InCuAu2 (space group Pmmn) by DFT (PBEsol) => formation energy -0.11 eV per atom
SrIr3Zn2 (space group P6/mmm) by DFT (PBEsol) => mean atomic volume 17.2 Å³/atom